{"compound": "YZrNbN3", "space_group": "R3m, #160", "method": "r2SCAN+rVV10", "volume [A^3/atom]": 12}